{"formula": "NbBa2ScO6", "sg": "P4/mmm, tetragonal", "case": "+3% biaxial strain in the (001) plane", "xc": "PET-MAD-S 1.6 (machine-learned potential)", "energy relative to the unstrained cell [meV/atom]": 23.58, "mean in-plane stress, positive in tension [GPa]": 8.521}
{"formula": "Li2O", "sg": "Fm-3m, cubic", "case": "+3.6% biaxial strain in the (001) plane", "xc": "rigid-ion Morse (force field)", "energy relative to the unstrained cell [meV/atom]": 10.76, "mean in-plane stress, positive in tension [GPa]": 5.713}
{"formula": "Ge3Si5", "sg": "Cm", "case": "+3% biaxial strain in the (100) plane, other dimensions held", "xc": "DFT-PBEsol", "energy relative to the unstrained cell [meV/atom]": 22.96, "mean in-plane stress, positive in tension [GPa]": 5.188}
{"formula": "SnZnPAs", "sg": "I2_12_12_1, orthorhombic", "case": "-1% biaxial strain in the (001) plane", "xc": "MACE-MPA-0 (machine-learned potential)", "energy relative to the unstrained cell [meV/atom]": 1.248, "mean in-plane stress, positive in tension [GPa]": -0.810}
{"formula": "Au5CuSn6", "sg": "P-3m1", "case": "+1.6% biaxial strain in the (0001) plane", "xc": "SevenNet-l3i5 (machine-learned potential)", "energy relative to the unstrained cell [meV/atom]": 2.731, "mean in-plane stress, positive in tension [GPa]": 1.196}
{"formula": "OsSbS", "sg": "P21/c", "case": "+3% uniaxial strain along [100]", "xc": "DFT-PBEsol", "energy relative to the unstrained cell [meV/atom]": 12.20, "uniaxial stress, positive in tension [GPa]": 7.053}
{"formula": "ordered In0.5Al1.5O3", "sg": "Cm, monoclinic", "case": "+1% biaxial strain in the (001) plane", "xc": "PW91", "remark": "doubtful: it includes the strain energy of another functional's geometry", "energy relative to the unstrained cell [meV/atom]": 2.286}
{"formula": "Sr6Ru2ZnO12", "sg": "C2/m", "case": "+1.2% biaxial strain in the (001) plane", "xc": "DFT-PBEsol", "energy relative to the unstrained cell [meV/atom]": 2.403, "mean in-plane stress, positive in tension [GPa]": 2.483}
{"formula": "Ti2LaNaO6", "sg": "I-42m, tetragonal", "case": "+3% shear strain between [110] and [001]", "xc": "SevenNet-0 (machine-learned potential)", "energy relative to the unstrained cell [meV/atom]": -0.122, "shear stress [GPa]": 2.208}
{"formula": "CdPSe3", "case": "2D slab, +1% biaxial strain in its plane", "xc": "DFT-r2SCAN", "remark": "doubtful", "energy relative to the unstrained cell [meV/atom]": 1.425, "mean in-plane stress, positive in tension [N/m]": 0.710}
{"formula": "AlGa2P3", "sg": "P3m1, trigonal", "case": "-1.2% uniaxial strain along [1-100]", "xc": "DFT-PBE", "energy relative to the unstrained cell [meV/atom]": 1.208, "uniaxial stress, positive in tension [GPa]": -1.515}
{"formula": "ordered Cd0.5Zn0.5Te", "sg": "P3m1, trigonal", "case": "+1% biaxial strain in the (0001) plane", "xc": "PET-MAD-S 1.6 (machine-learned potential)", "energy relative to the unstrained cell [meV/atom]": 1.421, "mean in-plane stress, positive in tension [GPa]": 0.714}
{"formula": "PdPt3Ge2Si2", "sg": "Pm, monoclinic", "case": "+1.6% uniaxial strain along [100], other dimensions held", "xc": "PET-OMAD-S (machine-learned potential)", "energy relative to the unstrained cell [meV/atom]": 2.738, "uniaxial stress, positive in tension [GPa]": 3.473}
{"formula": "antifluorite Li2S", "sg": "Fm-3m", "case": "+3.6% biaxial strain in the (110) plane", "xc": "DFT-r2SCAN", "energy relative to the unstrained cell [meV/atom]": 10.89, "mean in-plane stress, positive in tension [GPa]": 3.099}
{"formula": "BiSbS3", "sg": "R3m", "case": "+3% uniaxial strain along [1-100], other dimensions held", "xc": "PBE+D3(BJ)", "energy relative to the unstrained cell [meV/atom]": 6.013, "uniaxial stress, positive in tension [GPa]": 2.722}
{"formula": "AlN", "case": "2D slab, -1.6% uniaxial strain along a shortest lattice vector", "xc": "PET-OMAD-S (machine-learned potential)", "energy relative to the unstrained cell [meV/atom]": 3.695, "uniaxial stress, positive in tension [N/m]": -1.737}